Computed values

hybrid DFT (HSE06) gives the (010) face of WTiO4 in #18 (9.9 Å thick film) an electron affinity χ of 4.3 eV.
DFT (r2SCAN) predicts that the (110) face of NaBi3O4Br2 in #38 (7.8 Å thick film) has an electron affinity χ of 2.9 eV.
DFT (PBEsol) gives the (110) face of Cs2AgGaCl6 in #225 (14.3 Å thick film) an electron affinity χ of 5.1 eV.
DFT (PBEsol) predicts that the (11-20) face of YAlCO in #186 (6.9 Å thick film) has an electron affinity χ of 2.0 eV.